DFT results

1. Cu5O13P3 in P21/m: r²SCAN ΔEf -1.54 eV atom⁻¹
2. VTeS in C2/m: r2SCAN+rVV10 maximum ρλ over the transport axes 212 ×10⁻¹⁶ Ω m²